Relaxed structures from a DFT study of an As dangling bond (backed by two Ga and one As) near the interface of Al2O3 on As-terminated GaAs(001)

They can include metastable forms and reference structures, such as a clean host or a free molecule. Learned potentials proposed many of the starting structures, and made any amorphous part.

A reaction's end (Al56As56Ga48H4O78), relaxed in HSE06:
242
Lattice="11.3358 0 0 0 11.3358 0 -0.0883 -0.3394 31.3893" pbc="T T T"
As 9.456 3.314 0.204
As 3.77 3.507 0.249
As 7.606 1.516 0.303
As 1.037 6.402 0.252
As 7.526 7.229 0.331
As 0.853 0.371 0.379
H 11.315 5.369 0.601
As 10.331 10.027 0.582
As 4.637 9.905 0.758
H 5.627 11.001 1.069
Ga 5.683 2.614 1.568
Ga 8.412 5.242 1.56
Ga 11.147 2.396 1.749
Ga 2.737 5.206 1.652
Ga 0.004 8.041 1.77
Ga 5.861 8.088 1.88
Ga 2.704 10.953 1.901
Ga 8.55 11.205 1.928
As 4.228 1.156 3.102
As 1.321 3.831 3.123
As 7.02 3.952 3.146
As 4.215 6.68 3.075
As 9.825 6.663 3.111
As 1.398 9.432 3.264
As 7.153 9.644 3.261
As 9.965 1.095 3.418
Ga 2.799 2.495 4.573
Ga 8.433 2.56 4.635
Ga 5.609 5.331 4.578
Ga 11.271 5.283 4.554
Ga 2.87 8.056 4.622
Ga 8.518 8.135 4.614
Ga 5.613 11.039 4.573
Ga 0.033 10.909 4.702
As 1.441 1.054 6.043
As 7.036 1.089 6.022
As 4.203 3.912 6.013
As 1.393 6.668 6.002
As 7.041 6.744 6.009
As 4.237 9.57 6.001
As 9.877 3.929 6.051
As 9.913 9.523 6.073
Ga 5.624 2.502 7.437
Ga 11.311 2.468 7.432
Ga 0.008 8.103 7.447
Ga 5.648 8.171 7.438
Ga 8.467 10.985 7.436
Ga 2.798 5.297 7.465
Ga 8.456 5.34 7.455
Ga 2.837 10.97 7.466
As 4.244 1.075 8.873
As 9.891 1.06 8.86
As 1.379 3.876 8.877
As 7.043 3.908 8.862
As 9.897 6.733 8.87
As 4.222 6.751 8.856
As 1.402 9.538 8.86
As 7.062 9.573 8.873
Ga 2.813 2.474 10.299
Ga 8.466 2.488 10.279
Ga 5.645 5.345 10.278
Ga 11.29 5.298 10.287
Ga 2.809 8.146 10.304
Ga 8.484 8.149 10.289
Ga 11.301 10.943 10.269
Ga 5.67 11.015 10.297
As 1.388 1.021 11.672
As 7.095 1.07 11.741
As 4.232 3.937 11.692
As 9.833 3.935 11.712
As 1.384 6.7 11.706
As 7.081 6.729 11.723
As 4.233 9.6 11.686
As 9.871 9.558 11.727
Ga 11.248 2.438 13.008
Ga 5.692 2.564 13.097
Ga 11.26 8.079 13.107
Ga 5.683 8.212 13.071
Ga 2.83 10.997 13.141
Ga 2.803 5.307 13.157
Ga 8.441 5.322 13.242
Ga 8.495 10.979 13.21
As 1.355 3.765 14.431
As 4.26 1.184 14.48
As 4.292 6.807 14.495
As 1.376 9.487 14.465
As 9.953 1.087 14.55
As 7.035 9.539 14.612
As 7.035 3.882 14.689
As 9.901 6.726 14.667
Ga 11.222 5.032 15.904
Ga 2.831 8.169 15.913
Ga 0.107 10.968 15.914
Ga 5.662 11.131 15.907
Ga 2.796 2.491 15.982
Ga 5.487 5.306 16.021
Ga 8.534 2.425 16.094
Ga 8.534 8.225 16.127
As 1.928 6.055 16.996
As 3.69 10.204 17.149
As 9.546 10.171 17.148
As 1.861 0.605 17.397
As 3.692 4.345 17.428
As 10.127 3.59 17.513
As 7.048 6.683 17.507
As 7.035 1.019 17.558
H 5.938 2.105 17.731
H 1.462 6.312 18.413
Al 8.7 5.212 18.593
Al 10.034 9.853 19.415
Al 4.238 10.264 19.496
O 9.736 6.121 19.692
Al 6.392 7.396 19.726
O 10.897 8.343 19.954
O 5.06 8.73 20.009
O 5.306 0.288 20.099
O 8.409 10.145 20.131
O 8.188 4.347 20.161
O 2.235 7.495 20.238
O 2.574 10.312 20.179
Al 7.271 0.139 20.287
O 2.735 1.993 20.282
Al 1.486 0.575 20.419
O 5.483 3.249 20.437
Al 1.188 9.08 20.394
O 0.065 10.66 20.417
O 5.126 6.26 20.462
O 8.259 1.612 20.571
Al 4.449 1.794 20.589
O 0.266 1.967 20.616
O 0.361 4.639 20.627
Al 3.942 7.556 20.709
Al 7.251 3.077 20.826
O 2.847 4.686 20.813
Al 1.556 5.914 20.791
O 7.74 7.759 20.793
Al 1.538 3.273 20.947
Al 9.89 4.771 20.922
Al 9.588 7.434 20.911
Al 4.596 4.699 21.144
Al 9.989 1.67 21.29
Al 7.873 9.251 21.862
O 9.697 3.28 22.065
O 9.604 8.909 22.145
O 7.206 10.934 22.124
O 9.741 6.072 22.168
O 1.063 9.057 22.167
O 1.786 0.629 22.29
O 4.425 1.689 22.361
O 3.772 7.729 22.443
Al 10.933 10.126 22.376
O 10.149 0.408 22.496
O 1.338 6.378 22.508
O 7.014 2.912 22.605
O 1.487 3.455 22.889
O 4.85 4.527 22.86
Al 3.412 0.395 23.031
Al 2.079 7.925 23.014
O 4.133 10.243 22.985
O 6.683 8.54 23.175
Al 4.943 8.815 23.279
Al 8.578 3.075 23.417
Al 5.458 2.607 23.462
Al 1.364 1.811 23.571
Al 1.316 5.07 23.695
Al 7.52 0.237 23.756
Al 9.536 5.962 23.889
O 8.652 1.56 24.225
O 11.203 10.327 24.178
O 6.041 0.938 24.424
O 8.499 4.532 24.354
Al 10.062 0.417 24.512
O 2.759 1.148 24.5
O 8.753 7.411 24.468
O -0.021 1.814 24.596
Al 4.604 5.06 24.591
O 11.103 5.397 24.638
O 2.762 5.603 24.587
O 8.657 10.43 24.57
O 2.061 8.485 24.67
Al 6.74 7.694 24.833
O 4.959 3.327 24.957
O 6.283 5.958 25.009
O 4.932 8.263 24.951
Al 9.12 8.907 25.352
Al 0.783 9.527 25.389
Al 7.503 4.926 25.811
Al 3.483 9.03 25.811
O 4.273 10.61 25.999
Al 5.643 0.374 26.072
Al 2.881 0.562 26.187
O 7.58 8.542 26.283
O 10.738 8.759 26.292
Al -0.003 1.984 26.377
Al 2.731 6.039 26.369
O 1.933 10.359 26.36
O 10.328 0.509 26.454
O 4.151 5.047 26.481
Al 10.827 5.159 26.459
O 8.991 5.64 26.596
Al 4.736 3.396 26.731
O 1.719 1.891 26.801
O 4.461 1.534 26.866
O 10.608 3.488 26.908
O 6.575 3.872 26.936
O 1.14 5.617 26.963
O 3.156 7.688 26.954
O 6.956 0.068 27.086
Al 7.712 8.462 28.021
Al 11.12 8.689 28.112
Al 10.354 0.296 28.214
O 3.689 3.182 28.413
Al 8.828 5.691 28.371
Al 1.768 2.405 28.537
O 7.434 6.776 28.498
O 11.173 1.789 28.637
O 10.541 5.511 28.628
O 9.418 8.621 28.628
O 0.223 10.348 28.632
Al 6.823 3.622 28.699
O 1.036 7.62 28.696
Al 2.962 7.718 28.743
Al 6.952 0.213 28.82
Al 4.435 1.434 28.793
Al 10.509 3.526 28.852
O 8.523 4.023 28.86
Al 1.035 5.743 28.922
O 6.187 2.026 28.959
O 8.867 0.009 29.068
O 2.645 0.91 29.057
O 0.997 3.886 29.131
O 2.899 5.912 29.095
O 5.151 -0.17 29.175
O 5.665 4.895 29.338
O 4.845 7.814 29.264
O 2.939 9.447 29.327
O 7.132 9.552 29.306
Al 1.754 10.761 29.543
Al 3.919 4.509 29.631
Al 6.103 6.595 29.733
Al 4.735 9.56 29.766
Al 8.836 9.781 29.969
